* CuHg2GaS4 (space group I-4): PET-OMat-S (machine-learned potential) modulus of rigidity (Hill average) 24.12 GPa, Hill-averaged Young's modulus 63.85 GPa, elastic stiffness constant C11 80.44 GPa, elastic stiffness constant C12 51.46 GPa, elastic stiffness constant C13 50.56 GPa, elastic stiffness constant C33 77.08 GPa
* SrMg6InGa (space group P4mm, tetragonal): PET-OMat-S (machine-learned potential) modulus of rigidity (Hill average) 16.61 GPa, Hill-averaged Young's modulus 43.02 GPa, highest Γ-point phonon frequency of the simulation cell 239.2 1/cm, excess enthalpy over a mechanical mixture of P4/mmm SrMg6Ga2 and P4/mmm SrMg6In2 3.537 meV per atom, polycrystalline Poisson's ratio ν (Hill average) 0.295, longitudinal acoustic velocity (polycrystalline average) 4.304 km s⁻¹
* YPtAs (space group P-6m2): MACE-MPA-0 (machine-learned potential) modulus of rigidity (Hill average) 45.40 GPa, Hill-averaged Young's modulus 120.6 GPa, elastic stiffness constant C11 223.6 GPa, elastic stiffness constant C12 135.8 GPa, elastic stiffness constant C13 65.57 GPa, elastic stiffness constant C33 136.7 GPa
* YInS3 (space group Pnma, orthorhombic): GGA-PBEsol modulus of rigidity (Hill average) 15.69 GPa, Hill-averaged Young's modulus 43.83 GPa, polycrystalline Poisson's ratio ν (Hill average) 0.397, longitudinal acoustic velocity (polycrystalline average) 4.437 km s⁻¹, v_t (polycrystal) 1.837 km s⁻¹
* Zr2CrZn3 (space group R-3m): MACE-MPA-0 (machine-learned potential) modulus of rigidity (Hill average) 42.80 GPa, Hill-averaged Young's modulus 111.4 GPa, elastic stiffness constant C11 133.6 GPa, elastic stiffness constant C12 71.13 GPa, elastic stiffness constant C13 64.34 GPa, elastic stiffness constant C33 178.1 GPa
* TaVCN (space group P6_3mc, hexagonal): MACE-MPA-0 (machine-learned potential) modulus of rigidity (Hill average) 103.8 GPa, Hill-averaged Young's modulus 276.7 GPa, elastic stiffness constant C11 460.5 GPa, elastic stiffness constant C12 153.6 GPa, elastic stiffness constant C13 187.2 GPa, elastic stiffness constant C33 503.9 GPa
* Mg4Au2In (space group R-3m): PET-MAD-S 1.6 (machine-learned potential) modulus of rigidity (Hill average) 19.26 GPa, Hill-averaged Young's modulus 52.42 GPa, elastic stiffness constant C11 100.2 GPa, elastic stiffness constant C12 62.75 GPa, elastic stiffness constant C13 38.39 GPa, elastic stiffness constant C33 90.55 GPa
* WTi2O6 (space group C2, monoclinic): PET-OMat-S (machine-learned potential) modulus of rigidity (Hill average) 8.31 GPa, Hill-averaged Young's modulus 23.84 GPa, polycrystalline Poisson's ratio ν (Hill average) 0.435, longitudinal acoustic velocity (polycrystalline average) 4.761 km s⁻¹, v_t (polycrystal) 1.614 km s⁻¹, θ_D from elastic constants 195.8 K